cubic Mo (Im-3m), (523) slab, unreconstructed (211) vicinal by DFT (PBEsol) (remark: not checked against measurements) -> surface energy γ 3.4 J/m2; vs lab value: Mo (Im-3m): mean surface energy = 1.96 J/m² (solid at melting point)
NbAl3 (I4/mmm), (103) surface, outer planes as cut: Nb/Al/Al/Al at depths of 0.0/0.6/1.2/1.7 Å, axes: 3.8 × 3.8 × 8.6 Å by r2SCAN+rVV10//rev-vdW-DF2 (remark: not checked against measurements) -> surface energy γ (at mid-range chemical potentials) 3.2 J/m2
a free-standing (110) film of 4 cation layers cut from rutile (P42/mnm) TiO2, 2×1 cell, with 2 × (O replaced by 2 F) on each face per 38 Å² cell by r2SCAN on r2SCAN+rVV10 geometries (remark: not checked against measurements) -> surface energy γ (mean of both faces, relative to the crystal and free HF and H2O at 0 K) -0.5 J/m2, ΔE_rxn per O exchanged for 2 F (clean-slab reference, HF consumed, H₂O formed, negative if favored) -1.350 eV, absolute value of the vacuum-level discontinuity across the film 0.00 eV
isolated slab with 2 metal-atom layers built from bulk non-polar Pbcn Hf₀.₅Zr₀.₅O₂ in the (010) orientation, Miller indices referred to a 4.9 × 5.7 × 5.2 Å cell, alternating Hf and Zr planes, clean surface by PBEsol on r2SCAN+rVV10 geometries (remark: not checked against measurements; it may have no barrier to the lower form; only metastable) -> surface energy γ (mean of both faces) 2.3 J/m2, excess energy over the monoclinic bulk crystal (space group P21/c) 2009.8 meV per cation, absolute value of the vacuum-level discontinuity across the film 0.25 eV
a free-standing (100) film of 4 cation layers cut from rutile (P42/mnm) SnO2, bare by r2SCAN on r2SCAN+rVV10 geometries (remark: not checked against measurements) -> surface energy γ (mean of both faces) 1.5 J/m2, energy difference ΔE relative to the bulk tetragonal rutile (P42/mnm) phase 689.4 meV per cation, absolute value of the vacuum-level discontinuity across the film 0.01 eV
substrate-free ZrO₂ film 6 cation layers thick, cut parallel to the (100) plane of the antipolar Pbca crystal, indexing cell 10.1 × 5.3 × 5.1 Å, biaxial strain: +3%, adsorbates: none by r2SCAN on r2SCAN+rVV10 geometries (remark: not checked against measurements; it may have no barrier to the lower form; only metastable) -> surface energy γ (mean of both faces, relative to the equally strained crystal) 1.7 J/m2, energy above the unstrained bulk P21/c phase 602.4 meV per cation, absolute value of the vacuum-level discontinuity across the film 0.00 eV
a free-standing (-111) film of 8 cation layers cut from monoclinic (P21/c) HfO2, in-plane lattice relaxed, with areas as cut, bare by r2SCAN on r2SCAN+rVV10 geometries (remark: not checked against measurements) -> surface energy γ (mean of both faces) 1.3 J/m2, excess energy over the monoclinic bulk crystal (space group P21/c) 213.5 meV per cation, absolute value of the vacuum-level discontinuity across the film 0.00 eV
CoSi₂, (132) slab, fluorite structure, unreconstructed, vicinal to (111), terraces terminated by a complete Si-Co-Si trilayer, third most stable edge termination in PBEsol at mid-range chemical potentials, lowest-coordinated atom 4-fold Co, Si deficit of 1 per period relative to bulk plus terraces by RPBE on rescaled PBEsol geometries (remark: not checked against measurements) -> surface energy γ (chemical potentials midway between the pure elements' limits) 1.7 J/m2
a free-standing (11-20) film of 11 cation layers cut from wurtzite (P63mc) ZnO, bare by r2SCAN on r2SCAN+rVV10 geometries (remark: not checked against measurements) -> surface energy γ (mean of both faces) 1.2 J/m2, energy relative to bulk wurtzite (P63mc) 192.4 meV per cation, absolute value of the vacuum-level discontinuity across the film 0.00 eV
a free-standing (001) film of 6 cation layers cut from β (C2/m) Ga2O3, indexed on a 12.2 × 3.0 × 5.8 Å cell, 2×1 cell, with 1 × (O replaced by 2 F) on each face per 37 Å² cell by r2SCAN+rVV10 (remark: not checked against measurements) -> surface energy γ (mean of both faces, relative to the crystal and free HF and H2O at 0 K) 0.9 J/m2, energy relative to the bulk β (C2/m) phase and free HF and H2O at 0 K 172.3 meV per cation, ΔE_rxn per O exchanged for 2 F (clean-slab reference, HF consumed, H₂O formed, negative if favored) -2.279 eV, absolute value of the vacuum-level discontinuity across the film 0.00 eV, shift in bulk-based ionization potential from the bare-slab value (averaged over both surfaces) -1.09 eV
free-standing (0001) film of 9 cation layers cut from layered hexagonal (P63/mmc) AlN, indexed with a = 3.3 Å, b = 3.3 Å, c = 4.1 Å, no adsorbates by r2SCAN on r2SCAN+rVV10 geometries (remark: not checked against measurements) -> surface energy γ (mean of both faces) 1.0 J/m2, energy relative to bulk wurtzite (P63mc) 346.6 meV per cation, energy of the crystal that it was cut from relative to the bulk wurtzite (P63mc) phase 221.8 meV per cation, absolute value of the vacuum-level discontinuity across the film 0.00 eV
orthorhombic ZrSi₂ (Cmcm), (130) slab, outer planes as cut: Zr/Si/Si/Zr at depths of 0.0/0.1/1.0/1.1 Å, axes: 3.7 × 14.8 × 3.7 Å by optB88-vdW//rev-vdW-DF2 (remark: not checked against measurements) -> surface energy γ (at mid-range chemical potentials) 1.9 J/m2